Calculated properties

When the reaction Zr* + 4 F* + 2 C2H6(g) → Zr vacancy + ZrF2(C2H5)2(g) + 2 HF(g) at a top Zr atom (originally bonded to 6 F) on β-ZrF4(100) (1.54 nm² cell) is calculated with ωB97M-V//r²SCAN+rVV10 (remark: r2SCAN+rVV10 missed its lab check on which materials etch), the overall reaction energy per atom removed is 8.42 eV.